{"compound": "Li4SrBi2", "space_group": "R-3m", "system": "(11-20)-oriented surface, 11.9 Å thick film", "method": "DFT-PBEsol", "IP [eV]": 3.95}